Calculated properties

SCAN gives ordered CdSe<sub>0.5</sub>S<sub>0.5</sub> (P-4m2, no. 115) (remark: doubtful: it includes the strain energy of another functional's geometry) an enthalpy of mixing ΔH<sub>mix</sub> from the F-43m end members CdS and CdSe of 6.021 meV per atom. PBEsol+D3(BJ) gives ordered InAs<sub>0.6</sub>Sb<sub>0.4</sub> (Cm, no. 8) an E<sub>form</sub> of -0.1 eV/atom.